Simulation summary

## Ni at the Σ9 symmetric tilt GB in bcc Mo with boundary plane (221) and tilt axis [1-10], boundary loaded with 1.12 solute atoms per nm²
r2SCAN meta-GGA results
remark: this method missed its lab check
solute segregation energy from its most stable site in bulk Mo to the most favourable segregation site (negative for exothermic segregation): -2.02 eV